DFT results

Crystal; Symmetry; Case; Method; Result; measured
SnPt₂S₆; P3̄m1; -; PBE+D3(BJ); lowest q = 0 optical phonon frequency ν_opt (minus sign if imaginary) 30.20 cm-1; -
ZrSi₅N₈; R3̄m; -; GFN1-xTB (tight binding); lowest q = 0 optical phonon frequency ν_opt (minus sign if imaginary) 154.3 cm-1; -
TaNbNi₂Al₄; Cm; -; PET-OMat-S (machine-learned potential); lowest q = 0 optical phonon frequency ν_opt (minus sign if imaginary) 71.80 cm-1; -
NiAg2O4; I41/a; -; PET-OMAD-S (machine-learned potential); lowest q = 0 optical phonon frequency ν_opt (minus sign if imaginary) 113.2 cm-1; -
In₃BP₄; P4̄3m; -; PBEsol+D3(BJ); lowest q = 0 optical phonon frequency ν_opt (minus sign if imaginary) 66.10 cm-1; -
NaAuSe; P4/nmm; -; rev-vdW-DF2; lowest q = 0 optical phonon frequency ν_opt (minus sign if imaginary) -58.26 cm-1; -
tetragonal tin monophosphide; -; -3% biaxial strain in the (001) plane; PET-MAD-S 1.6 (machine-learned potential); lowest q = 0 optical phonon frequency ν_opt (minus sign if imaginary) 247.2 cm-1; -
K₂AgBr₃; P3̄m1; on the lattice of K2AgCl3; GGA-PBEsol; "lowest q = 0 optical phonon frequency ν_opt (minus sign if imaginary) 67.79 cm-1; mean electronic dielectric constant ε_∞ 3.662; static refractive index n(0) averaged over directions 1.913; n_e − n_o -0.106"; -
ZnCl2; R-3m; -; rVV10; lowest q = 0 optical phonon frequency ν_opt (minus sign if imaginary) 113.9 cm-1; -
thallium(I) bromide; -; two-dimensional structure; DFT-LDA; lowest q = 0 optical phonon frequency ν_opt (minus sign if imaginary) 21.85 cm-1; -
cubic double perovskite BYNO; -; +1% biaxial strain in the (111) plane; PET-MAD-S 1.6+D3(BJ) (machine-learned potential); lowest q = 0 optical phonon frequency ν_opt (minus sign if imaginary) -86.85 cm-1; -
Ti₂CO₂; I4̄m2; on the lattice of Ge2CO2; PBE+D3(BJ); lowest q = 0 optical phonon frequency ν_opt (minus sign if imaginary) 147.9 cm-1; -
6H-zinc sulphide; -; -1.5% uniaxial strain along [0001]; GGA-PBE; "lowest q = 0 optical phonon frequency ν_opt (minus sign if imaginary) 41.84 cm-1; mean electronic dielectric constant ε_∞ 5.925"; unstrained ZnS (cubic, F-43m): electronic permittivity = 5.13
Sc₄AlN₅; I4/mmm; at 10 GPa; r2SCAN meta-GGA; lowest q = 0 optical phonon frequency ν_opt (minus sign if imaginary) 84.57 cm-1; -
GaAlPSb; P3m1; +3.38% shear strain between [1-100] and [0001]; MACE-MPA-0 (machine-learned potential); lowest q = 0 optical phonon frequency ν_opt (minus sign if imaginary) 64.42 cm-1; -
Al4SbAs3; P-43m; +0.75% biaxial strain in the (001) plane; PET-OMAD-S+D3(BJ) (machine-learned potential); lowest q = 0 optical phonon frequency ν_opt (minus sign if imaginary) 70.80 cm-1; -